1. rhombohedral Fe4CoGa2 in R-3m: DFT-r2SCAN elastic shear modulus 65 GPa, E-modulus 170 GPa